Formula; Symmetry; System; Functional; Remark; ⁷⁵As isotropic hyperfine coupling constant a_iso [MHz]; Axial component T of the As-75 hyperfine tensor (A∥ = a_iso + 2T) [MHz]
zinc-blende gallium arsenide; #216; Pt at the Ga position, charge +1, spin 1, about Cs symmetry, nucleus: As with 1 Pt at 2.43 Å and 3 Ga at 2.46 to 2.50 Å, 2.43 Å from the atom with the most spin, mean of 2 alike; r2SCAN on HSE06 geometries; "the ground state is unsure; sensitive to the k-mesh; the isotropic part lacks core polarization; in a test radical the isotropic part was over 25% off the all-electron value"; 52.1; 26.2